We ran r2SCAN on HSE06 geometries on an O interstitial defect complexed with Ti replacing Si in 4H-SiC in P63mc, No. 186 (4H polytype, charge -1, spin 1/2, on the quasi-cubic site of Si, about Cs symmetry, nucleus: C with 4 Si at 1.86 to 1.92 Å, 4.7 Å from the atom with the most spin) (remark: this charge is never the stable one; sensitive to the k-mesh; in a test radical the isotropic part was over 25% off the all-electron value) and found that its isotropic HFCC for ¹³C is 25.6 MHz and its dipolar ¹³C hyperfine coupling constant T (A∥ = a_iso + 2T) is 0.98 MHz.